Calculated properties

DFT-HSE06 run on Mg4WTe3O16 in C2, under biaxial strain of -1% in the (001) plane finished: V/N = 10.8 A^3/atom